Simulation summary

[HSE06] CdPb₂Se₃ (#164), (10-10) surface, 10.9 Å film: surface energy = 0.35 J/m²
[sX-LDA] L12 Tl₃Y, (111) surface, 5.4 Å film (remark: doubtful: it includes the strain energy of another functional's geometry): surface energy = 0.74 J/m²
[MACE-MPA-0+D3(BJ) (machine-learned potential)] Mg₂GeO₄ (#55), (010) surface, 4.5 Å film: surface energy = 1.79 J/m²
[r2SCAN+rVV10] Al₄CuAg (#156), (11-20) surface, 7.1 Å film: surface energy = 1.28 J/m²
[TPSS] AuNaI₃ (#12), (100) surface, 11.0 Å film (remark: doubtful: it includes the strain energy of another functional's geometry): surface energy = 0.01 J/m²
[HISS] Ga₂Zn₂Au₇ (#44), (010) surface, 18.5 Å film (remark: doubtful: it includes the strain energy of another functional's geometry): surface energy = 0.67 J/m²
[EAM (force field)] Ag8Al3 (C2/m), (001) surface, 10.1 Å film: surface energy = 1.17 J/m²
[PET-MAD-S 1.6 (machine-learned potential)] PbClI (#129), (100) surface, 14.2 Å film: surface energy = 0.05 J/m²
[PET-OMat-S (machine-learned potential)] Zn₅Cu₆Ge (#10), (001) surface, 6.4 Å film: surface energy = 0.98 J/m²
[r2SCAN] AlAuNiHf (#164), (10-10) surface, 11.0 Å film: surface energy = 2.26 J/m²
[LDA] Pb4Se3Te (Imm2), (100) surface, 9.3 Å film (remark: doubtful: it includes the strain energy of another functional's geometry): surface energy = 0.30 J/m²
[MS-PBEl] AlNi₃ (#59), (100) surface, 4.0 Å film (remark: doubtful: it includes the strain energy of another functional's geometry): surface energy = 2.07 J/m²
[r2SCAN] La2AgSi2 (C2/m), (010) surface, 4.4 Å film (remark: doubtful: it includes the strain energy of another functional's geometry): surface energy = 1.11 J/m²
[SevenNet-l3i5 (machine-learned potential)] TaWCo4 (P-3m1), (10-10) surface, 12.1 Å film: surface energy = 2.38 J/m²
[LDA] NiCo₂Ti₂Si₄ (#164), (11-20) surface, 5.7 Å film (remark: doubtful: it includes the strain energy of another functional's geometry): surface energy = 2.23 J/m²
[PBEsol] CaSc2Pd2 (P4/mbm), (100) surface, 11.7 Å film: surface energy = 1.22 J/m²
[PBEsol] Ni₇Zr₂ (#12), (001) surface, 17.9 Å film: surface energy = 2.46 J/m²
[r2SCAN+D3(BJ)-ATM+SOC] AgPd₅ (#65), (010) surface, 5.9 Å film (remark: doubtful: it includes the strain energy of another functional's geometry): surface energy = 1.96 J/m²
[SevenNet-l3i5 (machine-learned potential)] FeTa₅ (#123), (110) surface, 6.7 Å film: surface energy = 1.90 J/m²
[HSE06] Al₂Co₃Si (#123), (110) surface, 7.9 Å film (remark: doubtful: it includes the strain energy of another functional's geometry): surface energy = 1.94 J/m²
[HSE06] Al₄RhIr₃ (#139), (100) surface, 8.4 Å film (remark: doubtful: it includes the strain energy of another functional's geometry): surface energy = 2.19 J/m²
[r2SCAN] SnCaBa (#62), (001) surface, 19.1 Å film: surface energy = 0.60 J/m²
[r2SCAN+D3(BJ)] LaY4Se5 (R-3m), (11-20) surface, 8.1 Å film: surface energy = 1.14 J/m²
[r2SCAN] Sn₂BaTe₃ (#2), (010) surface, 14.0 Å film (remark: doubtful: it includes the strain energy of another functional's geometry): surface energy = 0.19 J/m²
[TM] BiSnIn₂Au (#156), (11-20) surface, 4.5 Å film (remark: doubtful: it includes the strain energy of another functional's geometry): surface energy = 0.51 J/m²
[PET-OMat-S (machine-learned potential)] RuNi3Al4 (P4/mmm), (110) surface, 10.4 Å film: surface energy = 1.70 J/m²
[r2SCAN] TiSrF₆ (#166), (11-20) surface, 7.2 Å film: surface energy = 0.16 J/m²
[r2SCAN] MgCd2O3 (Cc), (010) surface, 10.4 Å film: surface energy = 1.15 J/m²
[PBEsol] PdRh₂La₂ (#127), (101) surface, 6.9 Å film: surface energy = 1.11 J/m²
[HSE06] Mo₁₀Ta (#12), (100) surface, 11.2 Å film (remark: doubtful: it includes the strain energy of another functional's geometry): surface energy = 3.63 J/m²
[vdW-DF-C09] HfFe₂Si₂ (#57), (010) surface, 3.5 Å film (remark: doubtful: it includes the strain energy of another functional's geometry): surface energy = 2.93 J/m²
[MACE-MPA-0 (machine-learned potential)] B2 GaRh, (110) surface, 4.2 Å film: surface energy = 1.31 J/m²